[r²SCAN+U] Ba₃Ti₄O₉ (C2): magnetic moment per atom = 0.00 μB per atom
[r2SCAN] ScMg2Si2 (P4/mmm): magnetic moment per atom = 0.00 μB per atom
[r2SCAN] Hf3FeCo2N (Fd-3m): magnetic moment per atom = 0.63 μB per atom
[r²SCAN+U] Ti₃O₅ (C2/c): magnetic moment per atom = 0.00 μB per atom
[r2SCAN] LuOs2Sn (Fm-3m): magnetic moment per atom = 0.00 μB per atom
[r2SCAN] PtSi₃ (Im3̄): magnetic moment per atom = 0.00 μB per atom
[r²SCAN+U+rVV10] FeRhO2(SO4) (C222): magnetic moment per atom = 0.00 μB per atom
[r2SCAN] MoRe₄C₃ (P6̄m2): magnetic moment per atom = 0.00 μB per atom
[r²SCAN+rVV10] YMoSbO7 (P-1): magnetic moment per atom = 0.00 μB per atom
[r²SCAN+rVV10] MoNi₃As₃ (Pmmn) (remark: the magnetic order is undecided): magnetic moment per atom = 0.00 μB per atom
[r2SCAN] Nb₃Ag₅ (C2/m): magnetic moment per atom = 0.00 μB per atom
[r2SCAN] La₅Cu₄GaAl₁₅ (I4): magnetic moment per atom = 0.00 μB per atom
[r²SCAN+U] CuRh₂O₄ (Pnma): magnetic moment per atom = 0.00 μB per atom
[r2SCAN] MgSc4ON4 (I4/m): magnetic moment per atom = 0.00 μB per atom
[r²SCAN+rVV10] Y2Mg4C3Se (P-3m1): magnetic moment per atom = 0.00 μB per atom
[r2SCAN] TcN (Pm3̄m): magnetic moment per atom = 0.00 μB per atom
[r²SCANh] PbTiO₃ (P2/c): magnetic moment per atom = 0.00 μB per atom
[r2SCAN] YRuO₄ (P2₁/c): magnetic moment per atom = 0.00 μB per atom
[r2SCAN] TiSi₂N₄ (P2₁/m): magnetic moment per atom = 0.00 μB per atom
[r2SCAN] Hf₃Pt₄Sb₄ (I4̄2m): magnetic moment per atom = 0.00 μB per atom
[r2SCAN] SrGeO₂ (P1): magnetic moment per atom = 0.00 μB per atom
[r²SCAN+U] BaNi₂SiO₆ (Cm) (remark: the magnetic order is undecided): magnetic moment per atom = 0.10 μB per atom
[r2SCAN] Sr2SnWO6 (P-62c): magnetic moment per atom = 0.00 μB per atom
[HSE06] MgCd₂FeSn₂O₈ (P222₁): magnetic moment per atom = 0.00 μB per atom